First-principles data

LDA gives a sheet of Hf2Se3S (remark: doubtful) a theoretical band gap of 0.45 eV. WC predicts that the (11-20) surface of 2H-copper(I) aluminate (P6_3/mmc, hexagonal) (7.1 Å film) (remark: doubtful: it includes the strain energy of another functional's geometry) has a surface energy of 1.75 J/m2.